Simulation summary

According to SCAN+rVV10, NaBaAs in F-43m has a volume of 34.2 Å³ per atom. At the HSE06 level, Pt2Cu2Al in I4/mmm shows a volume of 13.5 Å³ per atom. According to PET-MAD-S 1.6 (machine-learned potential), MgZn2O3 in I4/mmm has a volume of 9.6 Å³ per atom. According to r2SCAN+SOC, ScHf3C2S2 in P3m1 has a volume of 14.9 Å³ per atom. According to PET-OMat-S (machine-learned potential), ScCo4Zn in F-43m (+1.5% uniaxial strain along [111]) has a volume of 13.0 Å³ per atom. According to MS-B86bl, SnGe in P-6m2 has a volume of 29.3 Å³ per atom. At the OFR2 level, WCuAl₂ in I4/mmm shows a volume of 14.0 Å³ per atom. At the PBEsol level, LaAgSi in I4₁md (+2.4% biaxial strain in the (001) plane) shows a volume of 23.5 Å³ per atom. At the SevenNet-0 (machine-learned potential) level, ordered SrTe₀.₈Se₀.₂ in C2/m shows a volume of 36.7 Å³ per atom. At the PBEsol level, Ge3Si11 in R3m (+0.8% uniaxial strain along [1-100]) shows a volume of 20.6 Å³ per atom. According to PET-OMat-S (machine-learned potential), PdCuO₂ in R-3m has a volume of 11.4 Å³ per atom. According to SevenNet-0+D3(BJ) (machine-learned potential), KCdSbCl₆ in P312 has a volume of 30.1 Å³ per atom.